Computed values

With r2SCAN + spin-orbit coupling, we obtain for p-type carriers in CuMg₂GaS₄ [I4̄2m] a peak τ-scaled power factor σS²/τ at 300 K of 17 ×10¹⁰ W/(m K² s), a peak τ-scaled power factor σS²/τ at 600 K of 26 ×10¹⁰ W/(m K² s) and a peak τ-scaled power factor σS²/τ at 900 K of 29 ×10¹⁰ W/(m K² s).

With r2SCAN+U, we obtain for LaNiB₃O₇ [Cmme] (T = 600 K) a phonon frequency below which 50% of the heat is carried of 103 cm^-1 and a phonon frequency below which 90% of the heat is carried of 677 cm^-1.

Calculations on Li₂In₂SiS₆ [Cc] with r²SCAN yield an rms vibrational amplitude of Si in the a direction at 298 K of 0.094 Å, a u_rms(Si) along b at 298 K of 0.105 Å, a root-mean-square displacement of silicon along the c axis at 298 K of 0.096 Å, an rms vibrational amplitude of S in the a direction at 298 K of 0.117 Å, a u_rms(S) along b at 298 K of 0.126 Å and a root-mean-square displacement of sulfur along the c axis at 298 K of 0.120 Å.

Calculations on conduction electrons in AgGaGeSe₄ [I4̄] with HSE06 + spin-orbit coupling yield a Seebeck coefficient at 600 K and a carrier concentration of 1e+18 cm⁻³ of -379 uV/K, a Seebeck coefficient at 600 K and a carrier concentration of 1e+19 cm⁻³ of -194 uV/K and a Seebeck coefficient at 600 K and a carrier concentration of 1e+20 cm⁻³ of -91 uV/K.